First-principles data

Q: What does HSE give for SbNO [No. 81]?
A: The theoretical band gap is 2.2 eV.

Task: estimate the HSEsol result for Mn2Pb2S3Te [No. 6].
Answer: theoretical band gap 1.8 eV

Task: estimate the HSE result for Ge6SiC [R3m].
Answer: theoretical band gap 0.0 eV

Q: What does rev-vdW-DF2 give for Sn2Ru2LaCa [No. 99] (biaxial ε∥ = +1.5%, (001) plane)?
A: The theoretical band gap is 0.0 eV.

Q: What does GGA-PBEsol give for Al3Cu2 [No. 164]?
A: The theoretical band gap is 0.0 eV.

Task: estimate the evGW0@r²SCAN result for BiSbTe5 [No. 8].
Answer: theoretical band gap 0.7 eV

Task: estimate the TASK result for SrCuBr4 [I4/mcm].
Answer: theoretical band gap 0.3 eV

Q: What does HSE give for GaCuC4PN3 [No. 160]?
A: The theoretical band gap is 4.4 eV.

Q: What does HSE12s give for IrLu [No. 194]?
A: The theoretical band gap is 0.0 eV.

Q: What does HSE give for Ga2GeS [No. 122]?
A: The theoretical band gap is 1.5 eV.

Task: estimate the HSE result for AlB2-type zirconium boride (-0.8% uniaxial strain parallel to [1-100]).
Answer: theoretical band gap 0.0 eV

Task: estimate the HSE result for Hf4GeC3 [No. 221].
Answer: theoretical band gap 0.0 eV

Q: What does HISS+SOC give for zinc gallium sulfide [No. 121]?
A: The theoretical band gap is 3.7 eV.

Task: estimate the v2-sregTM result for VCsSe2 [No. 15].
Answer: theoretical band gap 0.0 eV

Q: What does r²SCAN give for Ba2CN2Br2 [C2/m] (-1.5% biaxial strain in the (001) plane, other dimensions held)?
A: The theoretical band gap is 4.4 eV.

Q: What does Hartree-Fock give for In2Ga2AsSb3 [P3m1] (remark: doubtful)?
A: The theoretical band gap is 4.3 eV.

Q: What does HSE give for HgBeS2 [No. 122]?
A: The theoretical band gap is 2.5 eV.

Q: What does PBEsol+DMFT give for Al2Ti [No. 59]?
A: The theoretical band gap is 0.0 eV.

Task: estimate the M06 result for Al2InScN4 [No. 10] (biaxial ε∥ = +1%, (001) plane).
Answer: theoretical band gap 3.8 eV

Q: What does SG4 give for Bi3InAg4Sb4 [No. 6] (at the lattice parameters of Ag4InSn3Sb4)?
A: The theoretical band gap is 0.0 eV.

Task: estimate the HSE result for InAlAsSb [Pmmn].
Answer: theoretical band gap 0.0 eV

Task: estimate the HSE result for LaHfAs2 [R-3m].
Answer: theoretical band gap 0.0 eV

Task: estimate the DSH result for Cs2SeCl4Br2 [No. 139] (biaxial ε∥ = -3%, (001) plane).
Answer: theoretical band gap 3.9 eV

Task: estimate the HSE result for Cu3SbS4 [No. 215] (remark: doubtful).
Answer: theoretical band gap 0.4 eV
Measurements on Cu3SbS4 (famatinite, I-42m) find a band gap of 0.74 eV (298 K).